Compound & Method & VBM of TeO$_{3}$ relative to Ga$_{2}$O$_{3}$ [eV] & CBM of TeO$_{3}$ relative to Ga$_{2}$O$_{3}$ [eV] \\
\hline
R-3c TeO3(0001) on R-3c Ga2O3(0001) & r²SCAN+rVV10 with HSE06 band edges & -0.570 & -2.06 \\